r2SCAN+D4 gives (S4)(BBr4)2 [C2/m, No. 12] a V/N of 29.4 Å3/atom.
r2SCAN+U predicts that LiNi3O6 [R3, No. 146] has a V/N of 8.7 Å3/atom.